Formula  Space group  Method  Remark  Result
orthorhombic K5CsS6  Amm2, #38  GGA-PBE  -  density 2.175 g/cm³; mean distance to the nearest neighbour 2.694 Å; lattice constant a 6.077 Å; lattice constant b 15.14 Å; lattice constant c 8.638 Å; mean distance from the Cs site to its 2 nearest neighbours 3.436 Å
trigonal Ru6CN2  P312, #149  GGA-PBEsol  -  density 10.70 g/cm³; mean distance to the nearest neighbour 2.037 Å; lattice constant a 4.860 Å; lattice constant c 4.905 Å; mean distance from the Ru site to its 3 nearest neighbours 2.040 Å
KLaTi2O6  Pmm2  GGA-PBEsol  -  density 5.208 g/cm³; mean distance to the nearest neighbour 2.080 Å; lattice constant a 3.886 Å; lattice constant b 7.803 Å; lattice constant c 3.888 Å; mean distance from the Ti site to its 6 nearest neighbours 1.954 Å
cubic PdFe  Pm-3m, #221  GGA-PBE  not the ground state  density 9.507 g/cm³; mean distance to the nearest neighbour 2.640 Å; lattice constant a 3.049 Å; mean distance from the Pd site to its 8 nearest neighbours 2.640 Å